crystal  case  method  remark  molecular adsorption energy (negative if bound) [eV]
bare Co(0001)  H2O adsorbed on a full inhibitor layer of acetic acid (bound by AcOH → C2H3O2* + ½ H2; 6.8 per nm²), 1.47 nm² cell  optB88-vdW//r²SCAN+rVV10  r2SCAN+rVV10 missed its lab check on layers' densities and losses  -0.60
methylated a-SiO2 representing SiOCH, with surface densities of 2.8 nm⁻² for Si-CH3 and 1.4 nm⁻² for OH  bis(N,N'-diisopropylacetamidinato)cobalt adsorbed, 1.45 nm² surface unit cell  HSE06-D3(BJ)//r²SCAN+rVV10  not checked against measurements; one patch of a glass that a learned potential made; the slab may have a lower form  -1.20
pristine W(110)  trichloro(cyclopentadienyl)hafnium adsorbed on a full inhibitor layer of butanethiol (bound by BuSH → C4H9S* + ½ H2; 6.1 per nm²), less one molecule per cell,, 1.48 nm² surface unit cell  rev-vdW-DF2//r²SCAN+rVV10  not checked against measurements; the reference layer relaxed to a lower form  -0.43
pristine Mo(110)  MoCl5 adsorbed on a full inhibitor layer of (dimethylamino)dimethyl(3,3,3-trifluoropropyl)silane (bound by SiMe2(C2H4CF3)(NMe2) → SiC7H15NF3* + ½ H2; 2.0 per nm²), 1.54 nm² surface unit cell  r²SCAN+rVV10  not checked against measurements; the adsorbed precursor is ionized, so this holds only at about one per cell  -2.24
TiN(111), with a full layer of F in the places of the next N  tricarbonyl(2,3-dimethylbutadiene)ruthenium adsorbed, 0.93 nm² cell  r²SCAN+rVV10  not checked against measurements  -0.59
pristine Cu(111)  tricarbonyl(trimethylenemethane)ruthenium adsorbed on a full inhibitor layer of 1-hexene (bound by BuCHCH2 → C6H11* + ½ H2; 2.7 per nm²), less one molecule per cell,, 1.48 nm² surface unit cell  rev-vdW-DF2//r²SCAN+rVV10  not checked against measurements; the inhibitors move aside, over an unknown barrier  -0.45
β-Si3N4(0001) with 6.0 OH and 6.0 NH per nm², carrying the product of O-H* + Mo(MeCp)(CO)2(NO) → O-Mo(CO)2(NO)* + MeCpH  H2 adsorbed, 1.50 nm² surface unit cell  r²SCAN+rVV10  not checked against measurements; the precursor's own reaction is doubtful; the slab has a lower form  -0.26
pristine Ru(0001)  H2 adsorbed on a full inhibitor layer of methanethiol (bound by MeSH → CH3S* + ½ H2; 6.3 per nm²), 1.57 nm² surface unit cell  rev-vdW-DF2//r²SCAN+rVV10  r2SCAN+rVV10 missed its lab check on layers' densities and losses  -0.02
4H-SiC(0001) surface with one OH group bonded to each topmost Si  methoxo(methyl)bis(methylcyclopentadienyl)hafnium adsorbed, 0.98 nm² surface unit cell  ωB97M-V//r²SCAN+rVV10  not checked against measurements; on the hexagonally stacked one of this polytype's two terraces  -0.93
pristine Ir(111)  tricarbonyl(trimethylenemethane)ruthenium adsorbed on a full inhibitor layer of (dimethylamino)trimethylsilane (bound by SiMe3(NMe2) → SiC5H14N* + ½ H2; 1.9 per nm²), less one molecule per cell,, 1.59 nm² surface unit cell  rev-vdW-DF2//r²SCAN+rVV10  not checked against measurements  -0.90
native cobalt oxide, modelled as wurtzite CoO(0001) with 5.7 bridging OH/nm²  tricarbonyl(trimethylenemethane)ruthenium adsorbed on a full inhibitor layer of butanethiol (bound by BuSH + OH* → C4H9S* + H2O; 5.7 per nm²), 1.40 nm² surface unit cell  rev-vdW-DF2//r²SCAN+rVV10  not checked against measurements; this method nearly closes the oxide's gap  -0.32
OH-covered m-HfO2(-111) (terminal hydroxyls: 2.3 nm⁻², bridging hydroxyls: 2.3 nm⁻²)  HfCl4 adsorbed on a full inhibitor layer of aniline (bound by aniline + OH* → C6H6N* + H2O; 4.6 per nm²), 1.31 nm² surface unit cell  r²SCAN+rVV10  not checked against measurements  -0.37